Computed values

| Crystal | Symmetry | Case | Method | Remark | Result | lab value |
|---|---|---|---|---|---|---|
| B2 YZn | - | (111)-plane biaxial strain: +1% | DFT-LDA | without LO-TO splitting | highest zone-center phonon frequency 155 cm⁻¹ | - |
| Mo2Co21B6 | Fm-3m | - | DFT (PBE) | - | lattice constant a 10.44 Å | a = 10.505 Å (Cr23C6 type (tau)) |